Q: What does r2SCAN+U give for CaY₂MoO₆ (space group P1, no. 1)?
A: The hole effective mass at 6° from the c* axis is 7.7 m_0 and the hole effective mass at 18° from the b axis is 22 m_0.

Q: What does DFT-r2SCAN give for MgNiPd₂ (space group P4/mmm, no. 123)?
A: The nearest-neighbour Mg–Pd distance is 2.63 angstrom and the nearest-neighbour Ni–Pd distance is 2.63 angstrom.